| Formula | Symmetry | Functional | Remark | Mixing enthalpy with respect to R3m W₂GaC and R3m W₂AlC [meV/atom] |
|---|---|---|---|---|
| W₆Al₂GaC₃ | Cm, no. 8 | optB86b-vdW | doubtful: it includes the strain energy of another functional's geometry | 2.681 |